Calculated properties

AlGaS2F2 in Pm, No. 6 was studied in PBEsol+D3(BJ) (remark: doubtful: it includes the strain energy of another functional's geometry), where its formation energy referenced to the P3m1 phases of GaSF and AlSF equals 0.411 meV/atom.